First-principles data

Ag₃Pd (P6₃/mmc), zinc at the silver position (Zn_Ag), substitution level 1/18
functional: r2SCAN+SOC
density of states within about 0.4 eV of the Fermi energy: 0.246 states/eV per atom

CdTa₅Se₁₂ (P3), near pair
functional: rVV10
density of states within about 0.4 eV of the Fermi energy: 0.645 states/eV per atom

AlB2-type ZrB2 (P6/mmm)
functional: HSE06
density of states within about 0.4 eV of the Fermi energy: 0.088 states/eV per atom

CaMg8Al4 (C2/m), neutral Al-on-Mg antisite (14-fold site), 26-atom cell
functional: HSE06
density of states within about 0.4 eV of the Fermi energy: 0.344 states/eV per atom